When a Ga dangling bond (backed by two As and one O) near the interface of Al2O3 on cation-terminated In0.5Ga0.5As(001) (0.5 Å into the In0.5Ga0.5As from interface 1, the upper cation-terminated (001) face of In0.5Ga0.5As against Al2O3, total charge 0, reaction: among the atoms of Ga-H + HCl, a step that breaks Cl-H and forms In-Cl, Al-O and H-H) is calculated with HISS (remark: one path at one site in one model; the H2 is bound to the site; an end point may not be fully relaxed; not checked against measurements), the energy of the initial state relative to the neutral passivated site alone and HCl in the gas is 0.26 eV.